Computed values

* RbCdBr₃ (space group C2/c): r²SCAN+rVV10 V/N 32 Å^3/atom
* Fe₄₇GaGe₁₆ (space group I4/mmm): r2SCAN meta-GGA V/N 12 Å^3/atom
* Ti₃PtC (space group Cmcm): r2SCAN meta-GGA V/N 14 Å^3/atom
* FeSi (space group Pm-3m): r2SCAN meta-GGA V/N 10 Å^3/atom
* Fe2CoPt5 (space group Pbam): r2SCAN meta-GGA V/N 14 Å^3/atom
* Sb₂AsSe (space group Cm): r²SCAN+D4 V/N 26 Å^3/atom
* Tm₂Rh₃Ge₅ (space group C2/c): r2SCAN meta-GGA V/N 17 Å^3/atom
* Ag₂HgSnTeS₃ (space group Cm): r²SCAN+rVV10 V/N 26 Å^3/atom
* CuGa₅Te₈ (space group P-42m): HSE06 hybrid DFT V/N 30 Å^3/atom
* Hf2ON2 (space group P1): r2SCAN meta-GGA V/N 13 Å^3/atom
* HfV3O9 (space group P21/c): r²SCAN+U V/N 14 Å^3/atom
* Sc₂GeTe₄ (space group C2/m): r²SCAN+rVV10 V/N 29 Å^3/atom